Ni$_6$MoSi$_6$ [P6/mmm], ε$_{biax}$ = +2.4% in the (0001) plane, all other strains zero / DFT (LDA) (remark: doubtful) / near-Fermi-level density of states (DOS, window half-width ≈ 0.4 eV) 0.441 states/eV per atom
YSc$_2$InN$_4$ [R3m], biaxially strained by -2.4% in the (0001) plane / DFT (PBEsol) / CBM effective mass 0.37 m₀
MnSb [P6$_3$/mmc], P63/mmc before relaxation / DFT (r2SCAN) (remark: doubtful: it includes the strain energy of another functional's geometry) / formation energy from the elements -0.2 eV/atom; vs expt.: formation enthalpy = -27.2 kJ/mol (hexagonal, 298 K)
Hf2ZrGeSi2N8 [C2], -1% uniaxial strain along [010] / vdW-DF-cx (remark: doubtful) / hole effective mass (harmonic mean over directions) 1.317 m₀
HfTi$_4$S$_3$Se$_7$ [P3m1], ε$_{biax}$ = +2.4% in the (0001) plane, all other strains zero / PBE+D3(BJ) / near-Fermi-level density of states (DOS, window half-width ≈ 0.4 eV) 0.267 states/eV per atom / E$_{strain}$ 9.232 meV per atom / mean in-plane normal stress in the tension-positive convention 3.293 GPa
SiSe$_2$ [C2], ε$_{biax}$ = +2% in the (001) plane, all other strains zero / DFT (PBEsol) / hole effective mass (harmonic mean over directions) 1.162 m₀ / E$_{strain}$ 4.565 meV per atom / mean in-plane normal stress in the tension-positive convention 1.229 GPa
B7N2P3As2 [Imm2] / DFT (PBE) / formation energy from the elements -0.1 eV/atom
ZrTaC$_2$ [P4/mmm] / DFT (PBE) / near-Fermi-level density of states (DOS, window half-width ≈ 0.4 eV) 0.274 states/eV per atom
PdPtTe$_2$Se$_2$ [P2/m] / hybrid DFT (HSE06) / calculated bandgap 0.0 eV
Sr$_2$TiMnO$_6$ [P4/mmm], keeping the Ca$_2$TiMnO$_6$ lattice / DFT (PBEsol) (remark: doubtful) / near-Fermi-level density of states (DOS, window half-width ≈ 0.2 eV) 0.072 states/eV per atom / spin polarisation in the vicinity of the Fermi level 97.86 %
ZrSSe [P3m1] / PBE+D3(BJ) / crystallographic density D$_x$ 4.850 g/cc / avg. NN distance r$_{NN}$ 2.598 Å / a 3.686 Å / c lattice constant 5.886 Å / average Zr-site bond length (6 nearest neighbors) 2.622 Å
L21 TiFe$_2$Sn, biaxially strained by -2.4% in the (001) plane / DFT (PBEsol) / near-Fermi-level density of states (DOS, window half-width ≈ 0.2 eV) 0.286 states/eV per atom / average Fermi velocity 1.680 10⁵ m/s / E$_{strain}$ 20.68 meV per atom / mean in-plane normal stress in the tension-positive convention -9.975 GPa